Calculated properties

intermetallic Li3Ag (Fm-3m) was studied in PBE+D3, where its cell volume per atom equals 15.4 Å^3/atom.
Within SevenNet-0 (machine-learned potential), Ga2Al3P3As2 (Cm) is found to have a lowest optical phonon frequency at Γ (imaginary shown as negative) of 75.09 cm^-1.
An isolated sheet of palladium tantalum niobium selenide (PdTaNbSe6) was studied in DFT-PBEsol, where its work function equals 5.27 eV.
Within DFT-PBE, Co7GeSi (P3m1) is found to have a density of states within about 0.2 eV of the Fermi energy of 1.124 states/eV per atom, a spin polarisation near the Fermi level of -58.92 % and a maximum spin magnetic moment on a single atom of 1.569 μ_B.
L21 VFe2Al (-1% (110) biaxial strain) was studied in DFT-PBE, where its cell volume per atom equals 11.5 Å^3/atom.
Mg2Hg4S5Se (P3m1) was studied in DFT-PBE, where its cell volume per atom equals 26.3 Å^3/atom.
Ba3Ga3Si2NbO14 (P321) was studied in PET-OMat-S (machine-learned potential), where its cell volume per atom equals 14.9 Å^3/atom.
Zn2AsBr (R3m) (+2.25% uniaxial deformation along [11-20]) was studied in DFT-r2SCAN, where its strain energy equals 2.450 meV/atom and its tension-positive uniaxial stress equals 1.381 GPa.
Ge3Si3N8 (R3) (-1.5% biaxial strain in the (0001) plane) was studied in PBE0@PBE, where its computed electronic band gap equals 5.52 eV.
Within HSE06@PBE, anti-K2NiF4-type Sr4P2O (+1.5% (001) biaxial strain) is found to have a computed minimum direct band gap of 2.145 eV.
zirconium titanium nitride (ZrTi2N3) (C2/m) (+2.4% (010) biaxial strain) was studied in DFT-r2SCAN, where its unit-cell parameter a equals 13.83 angstrom, its cell parameter along the b axis equals 3.044 angstrom, its lattice parameter c equals 6.329 angstrom, its D_calc equals 5.867 g/cm3, its average distance from each atom to its closest neighbor equals 2.152 angstrom and its minimum first-shell distance around N equals 2.119 angstrom.
Rb2PdC2 (P-3m1) (-1.5% biaxial strain in the (0001) plane) was studied in PET-MAD-S 1.6+D3(BJ) (machine-learned potential), where its strain energy equals 2.351 meV/atom and its direction-averaged in-plane stress σip (positive for tension) equals -1.024 GPa.
intermetallic Ti6GaPb (P-6m2) (+2% uniaxial deformation along [11-20]) was studied in DFT-PBE, where its cell volume per atom equals 17.7 Å^3/atom.
Within DFT-PBE, intermetallic RuNiCu2 (Cm) is found to have a density of states within about 0.2 eV of the Fermi energy of 1.186 states/eV per atom, an average electron speed at the Fermi level of 2.090 10⁵ m/s, a spin polarisation near the Fermi level of -23.83 % and a maximum spin magnetic moment on a single atom of 0.287 μ_B.
Within PET-OMat-S (machine-learned potential), Nb2AsP (Cm) (+2% uniaxial deformation along [001]) is found to have a strain energy of 4.112 meV/atom and a tension-positive uniaxial stress of 3.847 GPa.
Within DFT-PBEsol, hafnium titanium oxide (HfTi3O8) (Cmmm) (remark: doubtful: it includes the strain energy of another functional's geometry) is found to have a formation energy per atom of -3.32 eV per atom.
Within PW91, intermetallic Zn3Bi2 (Pn-3m) (P = 1.5 GPa) is found to have a cell volume per atom of 27.1 Å^3/atom.
Within DFT-r2SCAN, TiPtCuAl3 (Amm2) (at 3 GPa) is found to have a d_max from Al to its first coordination shell of 2.826 angstrom and a relative volume change of -1.934 %.
intermetallic Fe4Co (Fmmm) (+1% (001) biaxial strain) was studied in SevenNet-0 (machine-learned potential) (remark: doubtful: it relaxed to a cell whose proportions differ from the given one's by over 8%), where its strain energy equals 1.787 meV/atom and its direction-averaged in-plane stress σip (positive for tension) equals 2.334 GPa.
Within DFT-HSE06, barium titanium ruthenium oxide (Ba2TiRuO6) (Amm2) is found to have a computed electronic band gap of 0.00 eV.
Within DFT-PBE, lithium zinc aluminum fluoride (LiZnAlF6) (P312) is found to have a cell volume per atom of 10.6 Å^3/atom.
MoSSe (P-6m2) was studied in rVV10, where its formation energy per atom equals -0.77 eV per atom.
cadmium zinc oxide (CdZn2O3) (Cm) (ε = +2% along [010], all other strain components zero) was studied in DFT-PBEsol, where its strain energy equals 1.977 meV/atom and its tension-positive uniaxial stress equals 3.193 GPa.
Within DFT (LDA), strontium lanthanum hafnium oxide (SrLa2HfO6) (P21/c) is found to have a minimum first-shell distance around Hf of 2.042 angstrom and a d_max from Hf to its first coordination shell of 2.091 angstrom.